Calculated properties

At the r2SCAN level, a random mixed crystal of GaN0.933Sb0.067 (space group F-43m) shows an average first-neighbour Ga–N interatomic distance of 1.97 angstrom and an average first-neighbour Ga–Sb interatomic distance of 2.40 angstrom.

At the r²SCAN with HSE06 band edges level, an As dopant on a S site (AsS) in InPS4 (space group I-4) shows a zero-phonon line for hole capture in charge state -1 of 1.91 eV, an E_rel (h⁺ capture at q = -1) of 0.40 eV, a mean energy of the phonons coupled to hole capture by a centre of charge -1 of 39 meV, a Huang–Rhys factor (lower bound) for hole capture in the -1 charge state of 10.2, a classical hole capture barrier from the configuration coordinate diagram (initial charge -1) of 1.39 eV and a luminescence band maximum for radiative capture of a hole by the defect with charge -1 of 1.50 eV.

At the HSE06 level, Al vacancy in zinc-blende AlAs (space group F-43m) (remark: v_Al(+1) can rearrange into a lower defect; v_Al can rearrange into a lower defect; shallow levels aren't counted) shows a highest charge state in which the defect is stable of 1 e.

According to r2SCAN, TaTi4N4 (110) (space group I4/m) (terminated by Ta over TiN) has a vacuum work function of 3.48 eV.

At the r2SCAN level, a random alloy of GdAl0.375Ga0.625O3 (space group Pnma) shows a volume per atom of 10.9 Å^3/atom.

According to r²SCAN with HSE06 band edges, an As dopant on a Si site (AsSi) in Si5O25P6 (space group R-3) (6c (0, 0, 0.18)) has a (0/−1) CTL above the VBM of 4.11 eV and a (0/−1) CTL below the CBM of 3.74 eV.

According to r2SCAN, LiB6C (010) (space group Amm2) (terminated by Li over 2 B, from the bulk band edges) has an ionisation energy of 5.09 eV.

At the r2SCAN level, a neutral vacant N site (VN) in GaSr6N5 (space group P6_3/mcm) (6g site at (0.72, 0, 0.25), under N-rich conditions) shows an unrelaxed defect formation energy of 1.66 eV.